Calculated properties

Nb5 Sb2 Si1 (Cmcm, orthorhombic)
functional: r2SCAN+rVV10
net moment: 0.00 μB per atom

Ge1 Si5 Ta1 W2 (I4mm, tetragonal)
functional: DFT (r2SCAN)
net moment: 0.00 μB per atom